## M-type gadolinium tantalate(0 1 0) surface in C2/c, no. 15, against: SiC
band alignment (HSE06, as a correction to r²SCAN) results
HSE06 electron injection barrier from cubic SiC: 1.58 eV
HSE06 VBO for holes coming from cubic SiC: 1.90 eV
HSE06 limiting barrier height for carriers from cubic SiC at the most stable facet: 1.58 eV